Computed values

Formula; Space group; Theory; ΔEf [eV/atom]
Ir2RuSi; No. 140; DFT-r2SCAN; -0.3
LiO3Sb; No. 12; DFT-HSE06; -1.7
Al3Li3Ni4O10; No. 6; r2SCAN+U; -2.3
AuNa2; No. 140; r2SCAN+rVV10; -0.2